Crystal	Space group	System	Theory	Remark	Result
CdI2-type PdTe2	-	-	PBE	-	DOS within ~0.2 eV of E_F 0.501 states/eV per atom
FeB(001) slab	Pnma	slab thickness = 4.0 Å	PBEsol	-	⟨d_NN⟩ 1.861 Å; slab thickness between the outermost nuclei 2.857 Å; min. internuclear distance 1.676 Å
Nb3CN2	P-6m2	-	WC	-	DOS within ~0.4 eV of E_F 0.388 states/eV per atom
WCoIr	Imma	-	vdW-DF-cx	-	DOS within ~0.4 eV of E_F 1.279 states/eV per atom; spin polarization near the Fermi level -21.61 %; maximum site-projected spin moment 0.753 Bohr magnetons
half-Heusler TiPtSn	-	point defect Ti_{Pt} (q = 0), 24 atoms per supercell	r2SCAN	doubtful	maximum site-projected spin moment 1.246 Bohr magnetons
Zn2SeTe	P3m1	point defect V_{Zn} (q = 0) (next to 3 Se and 1 Te), relative to the pure elements, supercell of 36 atoms	MACE-MPA-0 (machine-learned potential)	-	ΔE_f 1.9 eV
layered hexagonal AlN(11-20) slab	-	slab thickness = 16.5 Å	PBEsol	-	surface energy σ 2.1 J/m²
In2SeS	Pm	atomically thin sheet, 2 ML	r2SCAN+D3(BJ)	-	E_vac − E_VBM 6.1 eV
Sc2InAlN4	R-3m	(11-20) surface, 6.3 Å film	PBEsol	-	E_vac − E_CBM 3.5 eV
LuNbO4(001) slab	P2/c	slab thickness = 10.5 Å	PBE	-	E_vac − E_VBM 7.3 eV
TlIn2I3	-	sheet	HSE06	doubtful: it includes the strain energy of another functional's geometry	E_mix (reference: InI and TlI sheets of the same type) 0.738 meV/atom
In3GaO6	R3	-	PBEsol	-	ρ_calc 7.101 g/cm3; ⟨d_NN⟩ 2.048 Å; cell parameter a 5.391 Å; c-axis length 14.22 Å; mean interatomic distance between indium and its 6 nearest neighbouring atoms 2.192 Å; mean interatomic distance between gallium and its 6 nearest neighbouring atoms 2.025 Å
ferroelectric SnPS3	-	-	LDA	-	theoretical widest gap in the density of states around E_F 1.812 eV; theoretical E_gap (HOMO-LUMO) 1.812 eV
PbS	-	slab cut parallel to the (001) plane, ≈12 Å thick, Pb → Cd substitution at the outermost Pb sites	rVV10	-	⟨d_NN⟩ 2.728 Å; thickness between the outermost atoms 8.960 Å; separation between a replacement atom and the closest atom in the rest of the thin film 2.609 Å
Au	-	slab cut parallel to the (001) plane, ≈10 Å thick, Au → Pt substitution at the outermost Au sites	LDA	-	theoretical VBM–CBM gap 0.0 eV
ZrSSe	P3m1	atomically thin sheet, 2 ML	HSE06@PBE	doubtful	E_vac − E_VBM 6.2 eV